{"compound": "LiInW2O8", "space_group": "C2/c", "system": "(130) surface, ending in O (out of LiO) over half a plane of O, half a plane of In2W2O2, O, half a plane of O, O, O, Li (out of LiO) and WO, from the bulk band edges", "method": "HSE06", "electron affinity (EA) [eV]": 4.8}